AgAlSnTe4 (I-4) was studied in r²SCAN+rVV10, where its density equals 5.50 g/cm³, its energy above competing phases equals 8 meV/atom and its cohesive energy equals 3.22 eV/atom.